Simulation summary

HSE06 ΔSCF on r2SCAN+rVV10 geometries gives an F atom (bonded to Si, and to Hf of the surface) of intact adsorbed SiF2 on hydroxylated m-HfO2(-111) slab with 2.3 singly coordinated and 2.3 bridge-bonded OH groups per nm² of surface (coverage 0.76 per nm²) (remark: its lab check passed, but had no case like this) a BE(F 1s) relative to E_vac of the surface prior to adsorption (single-line experimental calibration) of 691.19 eV.